Calculated properties

ordered Ba0.8Ca0.2F2 (I4/m, No. 87), (101) facet, 10.2 Å thick film | DFT (LDA) | VBM depth below vacuum: 6.8 eV
CoPt2 (Cmcm, No. 63), (001) facet, 3.8 Å thick film | PBEsol+SOC | workfunction: 5.5 eV
In3Ga3NP4As (P1, No. 1) | DFT-HSE06 | average electron effective mass: 0.10 m_0
MgYPdAu (F-43m, No. 216), (110) facet, 9.6 Å thick film | DFT-r2SCAN | density of states within about 0.2 eV of the Fermi energy: 0.603 states/eV per atom
ZrPdNiSn (F-43m, No. 216) | SevenNet-0 (machine-learned potential) (remark: without LO-TO splitting) | highest Γ-point phonon frequency: 153 cm^-1
GaTaO4 (Pna21), (100) surface, 8.4 Å film | MACE-MPA-0 (machine-learned potential) | surface energy γ: 0.9 J m-2
TiB (Cmcm, No. 63), (100) facet, 8.1 Å thick film | DFT-r2SCAN | workfunction: 3.9 eV
GaAl5P4As2 (Cm, No. 8) | HSE06@PBE | calculated max. energy gap near EF: 2.387 eV | calculated HOMO-LUMO gap: 2.387 eV